Task: estimate the HISS result for Zn on Hf's site near the interface of amorphous HfO2 on amorphous In3GaZn2O8 (0.1 Å into the amorphous In3GaZn2O8 from interface 1, at a site bonded to 6 O) (remark: one site in one model; shallow levels aren't counted).
Answer: stable charge with the Fermi level at the VBM of amorphous In3GaZn2O8 0.00 e and stable charge with the Fermi level at the CBM of amorphous In3GaZn2O8 -2 e